First-principles data

With r2SCAN+U, we obtain for LiVSiO5 (C2) an enthalpy of formation of -2.59 eV/atom.

Calculations on Zr2Nb3GaSn3 (P63/mcm) with GGA-PBE yield an enthalpy of formation of -0.34 eV/atom.

Calculations on MnP-type FeP (Pnma) with r²SCAN yield an enthalpy of formation of -0.45 eV/atom. When FeP (Pnma) is measured, the formation enthalpy is -117 kJ/mol (298 K).

Calculations on LiAl3P2S2 (F-43m) with r²SCAN yield an enthalpy of formation of -0.96 eV/atom.

Calculations on RbLuW2O8 (P-3m1) with r2SCANh yield an enthalpy of formation of -2.69 eV/atom.

Calculations on Li5Te2Cl (Imm2) with HSEsol yield an enthalpy of formation of -1.30 eV/atom.

Calculations on ThTiAsH (P4/nmm) with r²SCAN yield an enthalpy of formation of -0.95 eV/atom.

With r²SCAN, we obtain for Y2Pt3Si (Pmmn) an enthalpy of formation of -1.25 eV/atom.